First-principles data

We ran HSE06 on Cl9 Cu2 Rb3 [C2/c, #15] and found that its computed least direct gap is 1.84 eV, its density is 2.91 g/cm³ and its energy above competing phases is 97 meV/atom.

When Cd2SnGeP4 [I-4] is calculated with HSE06, the computed least direct gap is 1.40 eV.